DFT results

W3NbC2N2 (Pmm2), on the lattice of Ta3NbC2N2 | PBEsol+SOC | density of states within about 0.2 eV of the Fermi level 0.290 states/eV per atom
fcc Cu, uniaxial strain ∥ [110]: -1% | HISS | density of states within about 0.2 eV of the Fermi level 0.208 states/eV per atom | mean Fermi velocity 15.57 10⁵ m/s
D03 Fe3Ga (Fm-3m) | PBEsol (remark: doubtful) | density of states within about 0.2 eV of the Fermi level 0.819 states/eV per atom | mean Fermi velocity 2.566 10⁵ m/s | spin polarisation near the Fermi level -38.34 % | largest spin moment on one atom 2.409 μB; vs experiment: ordered moment 1.5 μB (for Fe, 298 K, site A)
Nb$_{3}$S$_{5}$Te (Cm, monoclinic) | mBEEF | density of states within about 0.2 eV of the Fermi level 0.959 states/eV per atom
Ti$_{2}$CuPd$_{5}$ (I4/mmm, tetragonal) | HSE06 | density of states within about 0.2 eV of the Fermi level 0.246 states/eV per atom | spin polarisation near the Fermi level 70.33 % | largest spin moment on one atom 0.718 μB
MgScIrNi (F-43m, cubic) | PBEsol | density of states within about 0.2 eV of the Fermi level 0.366 states/eV per atom | mean Fermi velocity 4.228 10⁵ m/s | shear modulus (Hill average) 49.38 GPa | Young's modulus (Hill average) 132.4 GPa | elastic constant C11 170.3 GPa | elastic constant C12 122.4 GPa
ZrTiGe$_{2}$Si$_{2}$ (C2, monoclinic) | HSE06 | density of states within about 0.2 eV of the Fermi level 0.299 states/eV per atom
YPt$_{2}$B$_{2}$C (I4/mmm, tetragonal) | HSE06 | density of states within about 0.2 eV of the Fermi level 0.285 states/eV per atom
Pt$_{3}$Ag$_{2}$Cu (P-3m1, trigonal), uniaxial strain ∥ [11-20]: +2% | r2SCAN+SOC | density of states within about 0.2 eV of the Fermi level 0.415 states/eV per atom
La$_{3}$Ga$_{2}$ (I4/mmm, tetragonal), -1.5% biaxial strain parallel to (001) | HSE06 | density of states within about 0.2 eV of the Fermi level 0.916 states/eV per atom
TaNb3 (Cmcm), on the lattice of TaW3 | HSE06 | density of states within about 0.2 eV of the Fermi level 1.065 states/eV per atom
SrCaAu$_{2}$ (Fm-3m, cubic) | HSE06 | density of states within about 0.2 eV of the Fermi level 0.649 states/eV per atom | mean Fermi velocity 6.960 10⁵ m/s | shear modulus (Hill average) 16.03 GPa | Young's modulus (Hill average) 42.63 GPa | elastic constant C11 66.70 GPa | elastic constant C12 29.14 GPa
SrCo2In2 (I4/mmm) | LDA | density of states within about 0.2 eV of the Fermi level 0.853 states/eV per atom
Ta$_{2}$CB (P-3m1, trigonal), lattice fixed to that of Ta$_{2}$CN | HSEsol+SOC | density of states within about 0.2 eV of the Fermi level 0.497 states/eV per atom
TiPtGe (P63/mmc) | HSE06 (remark: doubtful) | density of states within about 0.2 eV of the Fermi level 0.572 states/eV per atom
Mg$_{2}$Cu$_{3}$As (R-3m, rhombohedral) | MS-PBEl | density of states within about 0.2 eV of the Fermi level 0.262 states/eV per atom
ScZn$_{3}$ (P6$_{3}$/mmc, hexagonal) | MS2 | density of states within about 0.2 eV of the Fermi level 0.456 states/eV per atom
BaAu$_{2}$GaGe (I-4m2, tetragonal), -1.5% biaxial strain parallel to (110) | r2SCAN | density of states within about 0.2 eV of the Fermi level 0.432 states/eV per atom | energy relative to the unstrained cell 2.096 meV/atom | mean in-plane stress, positive in tension -0.969 GPa
NaCl-type ZrS | PBEsol | density of states within about 0.2 eV of the Fermi level 0.659 states/eV per atom | mean Fermi velocity 8.288 10⁵ m/s
TiZnIn2 (P4/mmm) | mBEEF | density of states within about 0.2 eV of the Fermi level 0.318 states/eV per atom | mean Fermi velocity 6.294 10⁵ m/s
VW$_{3}$CN$_{3}$ (P-6m2, hexagonal) | HSE12 | density of states within about 0.2 eV of the Fermi level 0.326 states/eV per atom
Zr$_{3}$Pt$_{2}$RuZn$_{3}$ (P-62m, hexagonal) | OFR2 | density of states within about 0.2 eV of the Fermi level 0.739 states/eV per atom
D022 TaAl$_{3}$ (I4/mmm, tetragonal), +1% biaxial strain parallel to (001) | r2SCAN | density of states within about 0.2 eV of the Fermi level 0.152 states/eV per atom | mean Fermi velocity 3.266 10⁵ m/s | energy relative to the unstrained cell 3.312 meV/atom | mean in-plane stress, positive in tension 3.321 GPa
CuIn2 (Fm-3m) | r2SCAN | density of states within about 0.2 eV of the Fermi level 0.321 states/eV per atom | mean Fermi velocity 13.24 10⁵ m/s | Drude plasma energy (mean over directions) 8.560 eV | resistivity times mean free path, ρλ (mean over directions) 9.106 10⁻¹⁶ Ω m²
ScTiPd$_{4}$Al$_{2}$ (P4/mmm, tetragonal) | r2SCAN | density of states within about 0.2 eV of the Fermi level 0.542 states/eV per atom
BaCuSn (P-6m2, hexagonal) | MVS | density of states within about 0.2 eV of the Fermi level 0.599 states/eV per atom | mean Fermi velocity 4.953 10⁵ m/s
CaPtLi$_{2}$ (P4/mmm, tetragonal), lattice fixed to that of CaPtAu$_{2}$ | optPBE-vdW | density of states within about 0.2 eV of the Fermi level 0.350 states/eV per atom | Drude plasma energy (mean over directions) 4.402 eV | Drude plasma energy (in the basal plane) 3.748 eV | Drude plasma energy (along c) 5.480 eV | resistivity times mean free path, ρλ (mean over directions) 16.75 10⁻¹⁶ Ω m² | resistivity times mean free path, ρλ (in the basal plane) 24.47 10⁻¹⁶ Ω m²
Ru$_{2}$IrNi$_{2}$Al$_{5}$ (P4mm, tetragonal), uniaxial strain ∥ [100]: -1.5% | SCAN | density of states within about 0.2 eV of the Fermi level 0.385 states/eV per atom
TaSb$_{2}$ (Immm, orthorhombic) | r2SCAN | density of states within about 0.2 eV of the Fermi level 0.759 states/eV per atom
ScPtAu (I4mm, tetragonal) | WC | density of states within about 0.2 eV of the Fermi level 0.496 states/eV per atom | mean Fermi velocity 4.814 10⁵ m/s
Zr$_{2}$VAl$_{3}$ (R-3m, rhombohedral) | r2SCAN | density of states within about 0.2 eV of the Fermi level 0.739 states/eV per atom | spin polarisation near the Fermi level -1.39 % | largest spin moment on one atom 1.323 μB
YSi2 (P6/mmm), +3.6% uniaxial strain along [1-100], other dimensions held | LDA | density of states within about 0.2 eV of the Fermi level 0.571 states/eV per atom | mean Fermi velocity 6.749 10⁵ m/s | uniaxial stress, positive in tension 3.551 GPa